First-principles data

- CuCo2Y [R3m]: DFT (r2SCAN) μ_Y -0.15 Bohr magnetons